Task: estimate the r2SCAN+rVV10 result for NaCuSc$_2$Cl$_8$ (sodium copper scandium chloride) (P$\bar{1}$, no. 2).
Answer: m*$_h$ (8° off [1$\bar{1}$0]) 7.2 mₑ and hole eff. mass (2° from ab-plane normal) 15 mₑ

Q: What does r2SCAN+rVV10 give for W2MoTe2Se4 (P-6m2)?
A: The m* of holes parallel to the (001) plane is 0.71 mₑ.